DFT results

Crystal & Symmetry & Case & Theory & Result \\
\hline
Nb15Rh & Pm-3m & Zr substituting for Nb (site 4 of 4), 1 in 30 & HISS & density of states within about 0.4 eV of the Fermi level 0.967 states/eV per atom \\
LiBeN & P21/c & (001)-oriented surface, 4.7 Å slab & r²SCAN & surface energy 2.62 J/m2 \\